[AMSET (on r2SCAN's bands)] BaSF (C2/m): μe in the photodiode = 2.0 cm²/(V s), μh (photodiode) = 1.2 cm²/(V s)
[r2SCAN] L12 YPt₃ (Pm3̄m): 300 K resistivity of 8-nm-wide square nanowires calculated with the r²SCAN functional = 25.9 μΩ·cm